First-principles data

| Formula | Case | Theory | Remark | Result |
|---|---|---|---|---|
| clean (111) facet of Cu$_2$O | ordered monolayer of the carboxylic acid C13H10O2 (R-COOH → RCOO* + H*, R = biphenyl-4-yl, H* on a surface anion) | BEEF-vdW on rev-vdW-DF2 geometries | this kind of calculation missed its lab check; a non-stoichiometric surface may be more stable; at one density or more, not every molecule is bonded to the surface; at one density or more, protons moved, so the layer isn't quite the equation's product; at one density or more, includes a rearrangement of the surface | packing density with the lowest energy per molecule (out of 3.23 and 4.84) 3.23 molecules/nm² |
| an adlayer of SiCl on Pt(111) | 1.29 nm² cell | RPBE//rev-vdW-DF2 | the surface itself rearranges | mean formation energy per adsorbate (4.7 per nm², against SiH4(g), HCl(g) and H2(g)) -2.45 eV; mean formation energy per adsorbate (7.8 per nm², against SiH4(g), HCl(g) and H2(g)) -2.04 eV |
| bare W(110) slab | tetrakis(dimethylamido)hafnium adsorbed on a full inhibitor layer of pyrrole (bound by pyrrole → C4H4N* + ½ H2; 4.7 per nm²), in-plane cell area 1.48 nm² | transition-state theory on optB88-vdW//r²SCAN+rVV10 | not checked against measurements; with estimated vibrations | Arrhenius activation energy of molecular desorption (250 °C) 1.16 eV; log10 of the rate constant of molecular desorption in s⁻¹ (150 °C) 5.2; log10 of the rate constant of molecular desorption in s⁻¹ (250 °C) 7.9; log10 of the rate constant of molecular desorption in s⁻¹ (350 °C) 9.7 |
| unmodified ruthenium (0001) | ordered monolayer of the phosphonic acid C6H7O3P (R-PO(OH)2 → RPO3H* + ½ H2, R = phenyl), packing density 3.97 molecules/nm², 2 per supercell | rev-vdW-DF2 | not checked against measurements | reaction energy per molecule (from the uncoated surface and the gas, negative if favourable) -2.44 eV; reaction energy per area (from the uncoated surface and the gas, negative if favourable) -9.7 eV/nm²; work function of the uncoated surface 5.34 eV |
| aqueous cleavage of the Si-O bond of SiF-O at a corner of the cage Si4O6, whose other corners bear H (a cluster model of SiO2) by water | +3 explicit H2O, pure H2O, associative | ωB97M-V/SMD//B3LYP-D4 | this method missed its lab check | Gibbs energy barrier at 25 °C (largest rise from the reactants or any minimum reached first) 29.5 kJ/mol; log10 of the Eyring rate per bond in s⁻¹ (25 °C, in pure water) 7.6 |
| amorphous In-Ga-Zn oxide (In:Ga:Zn = 2:1:1) | O atom (bonded to 1 In, 1 Ga and 1 Zn; 2.76 Å from the defect) at an O vacancy (charge 0; the missing O was bonded to 2 In, 1 Ga and 1 Zn; nearest metals Ga at 1.7 Å, In at 2.0 Å, In at 2.2 Å, Zn at 2.2 Å and Zn at 3.1 Å) | r²SCAN | not checked against measurements; a learned potential made the glass; it may ionize in a larger cell; with the core hole its sign may differ | initial-state O 1s binding-energy shift (relative to its element's mean in the defect-free film) 0.30 eV; initial-state O 1s binding-energy shift (relative to the same atom without the defect) -0.05 eV |
| non-crystalline In–Ga–Zn oxide with [In]:[Ga]:[Zn] = 1:1:2 | Ga atom (bonded to 4 O at 1.78 to 1.93 Å), sample 5, generated by quenching, no defect introduced | HSE06 on r²SCAN geometries | such values missed their lab check; a learned potential made the glass | quadrupole coupling C_Q of ⁷¹Ga -25.1 MHz |
| electron-induced heterolytic cleavage CoO(OH)$_2$ → Co(OH)$_2$⁺ + O⁻ in the gas phase | - | CCSD(T)//ωB97X-D3(BJ) | not checked against measurements; some of this molecule's thresholds have a large triples correction | thermochemical threshold energy at 0 K 10.61 eV |
| gaseous acetylacetone (enol) (Hacac) | C atom (bonded to H and 2 C), free gas-phase molecule | r²SCAN+rVV10 | - | bond length C-H 1.08 Å; shortest bond length C-C 1.38 Å; longest bond length C-C 1.43 Å |
| solid In(CH2tBu)(acac)(Me) (CH2tBu has SMILES CC(C)(C)[CH2-]) | P21/c phase, molecular solid, 4 formula units in each primitive cell | PBE0-D4//rev-vdW-DF2 | the same calculation in rev-vdW-DF2 missed its lab check on differences between like compounds | static sublimation energy (no vibrations) 97.4 kJ/mol; sublimation enthalpy at 298 K 91.9 kJ/mol; D4 dispersion part of the static sublimation energy 101.0 kJ/mol |
| free-standing HfO$_2$ slab (parent phase: non-polar orthorhombic Pbcn, orientation: (101), cation layers: 8) | hkl relative to a 4.9 Å × 5.7 Å × 5.2 Å cell, unpassivated | one-shot HSE06 on r²SCAN+rVV10 orbitals and geometries | this method missed its lab check; the k-mesh can miss a band edge | ionisation energy (from the bulk band edge, mean of both faces) 7.95 eV |
| bare TiSi$_2$(001) in the C54 phase | reaction HfCl4 → HfCl3* + Cl* at a full inhibitor layer of acetylacetone (enol) (bound by Hacac → C5H7O2* + H*; 2.6 per nm²), less one molecule per cell,, in-plane cell area 1.57 nm² | rev-vdW-DF2//r²SCAN+rVV10 | not checked against measurements; from a constrained structure, not a true saddle; the slab has a lower form | transition-state energy (relative to the separated reactants) -2.44 eV; activation barrier (from the adsorbed state) 0.36 eV; shift of the transition-state energy by the inhibitor (inhibited less uninhibited surface, each at its best site) 0.78 eV |
| Ta in place of one Al atom 5.4 Å below the Al-terminated Al3Ti(110) surface | - | rev-vdW-DF2 | - | height of Ta above the clean surface's top atoms -5.31 Å; displacement of Ta from the lattice site 0.05 Å; distance from Ta to the nearest Al 2.75 Å; distance from Ta to the nearest Ti 2.83 Å; Bader charge of Ta -0.85 e; largest displacement of a host atom 0.09 Å |
| gaseous TiMe2 | name: dimethyltitanium | ωB97M-V without VV10//ωB97X-D3(BJ) | not checked against measurements | mean static electronic polarizability 12.8 Å³ |
| diamond cubic silicon | Fe–H complex (Fe$_\text{i}$–H$_\text{i}$), total magnetic moment 2 μB for q = +1 and 3 μB for q = 0, metastable configuration at q = 0 | HISS | one vibration describes it poorly; such values missed their lab check | Huang Rhys factor (charge +1, from the geometry of charge 0) 11; effective phonon energy (charge +1, along the +1/0 configuration coordinate) 41 meV; Huang Rhys factor (charge 0, from the geometry of charge +1) 17; effective phonon energy (charge 0, along the +1/0 configuration coordinate) 31 meV; emission width at 0 K (hole capture at charge 0) 0.13 eV |
| dehydrated a-SiO$_2$ (1.4 free OH nm⁻², strained and exposed Si) | reaction SiHCl3 → SiCl3* + H*, 10 Pa gas pressure, 1.45 nm² cell | transition-state theory on r²SCAN+rVV10 | this method missed its lab check on sticking probabilities; one patch of a glass that a learned potential made; the slab has a lower form | Arrhenius activation energy of the reaction from the adsorbed state (250 °C) 0.66 eV; log10 of the prefactor of the reaction from the adsorbed state in s⁻¹ (250 °C) 11.6; log10 of the rate constant of the reaction from the adsorbed state in s⁻¹ (250 °C) 5.3; log10 of the reverse rate constant in s⁻¹ (250 °C) -3.6; log10 of the forward rate per site in s⁻¹, ignoring the reverse reaction (250 °C) -2.0 |
| amorphous In-Ga-Zn oxide (In:Ga:Zn = 1:3:6) | Ga atom (bonded to 4 O; 2.87 Å from the defect) at an O vacancy holding two H (charge 0; as two H on metals; the missing O was bonded to 1 Ga and 3 Zn; nearest metals Ga at 1.9 Å, Zn at 2.0 Å, Zn at 2.0 Å, Zn at 2.3 Å and Ga at 3.4 Å) | r²SCAN | such values missed their lab check; a learned potential made the glass | quadrupole coupling C_Q of ⁷¹Ga -10.4 MHz; field-gradient asymmetry η 0.80 |
| amorphous InGaZnO4 | Ga atom (neighbours O at 1.81, 1.85 and 1.88 Å; H at 1.60 Å; nearest metal Ga at 2.90 Å; 1.6 Å from the defect) at an O vacancy holding one H (charge +1; as H on metal; the missing O was bonded to 1 In, 2 Ga and 1 Zn; nearest metals Ga at 1.8 Å, Zn at 2.1 Å, In at 2.3 Å, Ga at 2.3 Å and Ga at 3.4 Å) | r²SCAN | not checked against measurements; a learned potential made the glass; without the cell's charged background, about 0.2 eV higher per unit of positive charge; with the core hole its sign may differ | initial-state Ga 1s binding-energy shift (relative to its element's mean in the defect-free film) 0.00 eV; initial-state Ga 1s binding-energy shift (relative to the same atom without the defect) 0.18 eV |
| reaction Pt(MeCp)(CH3)3* → Pt(CH3)3* + (MeCp)* on Si-terminated PtSi(011) (axes b < a < c) | - | rev-vdW-DF2 | this method missed its lab check; further bonds break past the saddle | activation barrier from the adsorbed reactant 0.78 eV; energy of the transition state relative to the gas-phase reactant -0.24 eV |
| AlH$_3$* + CuCl* → AlH$_3$Cl* + Cu* step on the (001) surface of θ-CuAl$_2$ with Al termination | - | optB88-vdW//rev-vdW-DF2 | the same calculation in rev-vdW-DF2 missed its lab check; the saddle is only one stage's, and another may be higher; DFT didn't follow the whole path | activation barrier from the separately adsorbed reactants 0.44 eV |
| diamond (carbon) | O–vacancy pair (O$_\text{C}$–V$_\text{C}$), charge 0, spin 1, about C3v symmetry, nucleus: C with 4 C at 1.53 to 1.55 Å, 2.44 Å from the atom with the most spin, mean of 3 alike | r²SCAN on HSE06 geometries | - | net spin on the atom (in its Voronoi cell) 0.029 electrons |
| the gas-phase dissociative ionization e⁻ + HfF2 → HfF⁺ + F + 2 e⁻ | - | ωB97M-V//ωB97X-D3(BJ) | not checked against measurements; the spin-orbit correction may lower a closed shell slightly too much; spin-contaminated | thermochemical threshold energy at 0 K 13.86 eV |
| the gas-phase dissociative electron attachment e⁻ + NiO(OH) → NiO + OH⁻ | - | B2GP-PLYP-D3(BJ)//ωB97X-D3(BJ) | not checked against measurements; spin-contaminated | thermochemical threshold energy at 0 K 2.04 eV |
| OH-terminated amorphous Al$_2$O$_3$ (7.2 OH nm⁻²) | reaction C4H11Si* + H* → C4H10 + H2Si* at a full inhibitor layer of butylsilane (bound by SiH3(nBu) + H* → SiC4H11* + H2; 2.7 per nm²), in-plane cell area 1.11 nm² | transition-state theory on HSE06-D3(BJ)//r²SCAN+rVV10 | r2SCAN+rVV10 missed its lab check on layers' densities and losses; one patch of a glass that a learned potential made; the slab has a lower form; with estimated vibrations | log10 of the rate constant of the forward reaction in s⁻¹ (250 °C) -4.1 |